α-PbO2-type TiO2 supercell of 8 formula units with 1 Ti replaced by Be and another 1 by W, lowest-energy configuration found, zero stress, space group P1 / HSE06 on r2SCAN+rVV10 geometries (remark: not checked against measurements; the α-PbO2-type cell is partly reconstructed; the α-PbO2-type cell's phonons weren't tested) / calculated Eg: 3.79 eV
tetragonal (P42/nmc) Hf0.5Zr0.5O2:Ca with Ca at a cation-site fraction of 3.12% and compensating V_O at an O-site fraction of 1.56%, in-plane lattice fixed to the polar phase's (111) plane at +2% biaxial strain, most stable orientation of this phase, one Zr16Hf15CaO63 special quasirandom structure / HSE06 on r2SCAN+rVV10 geometries (remark: not checked against measurements; the tetragonal cell is distorted, and is tetragonal only on average) / calculated Eg (counting any defect levels): 5.58 eV
wurtzite-type AlN with calcium substituted on 16.7% and germanium on 16.7% of the cation sites, fully relaxed, single Al32Ca8Ge8N48 SQS / HSE06 (remark: this method missed its lab check) / calculated Eg (counting any defect levels): 2.96 eV
vacancy-compensated Sc-doped Pca2₁ HfO2, Sc on 6.25% of cation sites and vacancies on 1.56% of O sites, zero stress, single Hf30Sc2O63 SQS, homogeneous polarization switching via Pbcm, O ions crossing the cation planes / HSE06 on r2SCAN+rVV10 geometries / calculated Eg (at the transition state): 4.87 eV
polar orthorhombic (Pca21) ZrO2 with Ge on 3.12% of the cation sites and uncompensated vacancies on 1.56% of the O sites, stress-free, one quasi-random Zr31GeO63 cell / HSE06 on r2SCAN+rVV10 geometries (remark: not checked against measurements) / calculated Eg (counting any defect levels): 3.69 eV
antipolar Pbca-Hf0.5Zr0.5O2 with 37.5% of the host cations replaced by tin, fully relaxed, single Sn12Hf10Zr10O64 SQS / r²SCAN (remark: not checked against measurements) / calculated Eg (counting any defect levels): 3.49 eV
perovskite-phase BaSnO3, (001) film, +1% epitaxial strain, P4/mmm structure / HSE06 on r2SCAN+rVV10 geometries (remark: not checked against measurements) / calculated Eg: 2.44 eV
(100) 180° domain wall in orthorhombic Pca21 ZrO2, tetragonal displacement pattern conserved, zero shift between polar layers, (εa, εb) = (+1.5%, 0%) perpendicular to P / HSE06 on r2SCAN+rVV10 geometries (remark: not checked against measurements) / calculated Eg (of a single domain, on the supercell's k-mesh): 5.49 eV / calculated Eg (with the walls, on the supercell's k-mesh): 5.52 eV / E_VBM − E_VBM(single domain): 0.00 eV / conduction-band edge shift relative to a single domain: 0.03 eV
anatase TiO2 co-doped with 1 Dy and 1 Ta on Ti sites per 8 formula units, lowest-energy configuration found, zero stress, space group P1 / DD-PBE0 on r2SCAN+rVV10 geometries (remark: not checked against measurements; 4f levels left out) / calculated Eg: 3.67 eV
Pca2_1 ZrO2:(Y,Sc) with 3.12% Y and 3.12% Sc on the cation sublattice and 1.56% charge-compensating V_O on the O sublattice, at zero stress, one Zr30YScO63 SQS realization, spatially uniform switching, roles of polar and spacer layers exchanged / HSE06 on r2SCAN+rVV10 geometries / calculated Eg (at the transition state): 5.23 eV
monoclinic (P21/c) Hf0.5Zr0.5O2 with Sr on 3.12% of the cation sites and compensating vacancies on 1.56% of the O sites, clamped to the polar phase's (111) plane at 0% biaxial strain, in its own lowest orientation, one quasi-random Zr16Hf15SrO63 cell / HSE06 on r2SCAN+rVV10 geometries (remark: not checked against measurements; the monoclinic phase is strongly distorted) / calculated Eg (counting any defect levels): 5.34 eV
AlN in the flat-layer P6_3/mmc-type hexagonal structure (planarity imposed), with Ca on 16.7% and Hf on 16.7% of cation sites, fully relaxed, single Al32Ca8Hf8N48 SQS / HSE06 on r2SCAN+rVV10 geometries (remark: this method missed its lab check) / calculated Eg (counting any defect levels): 2.02 eV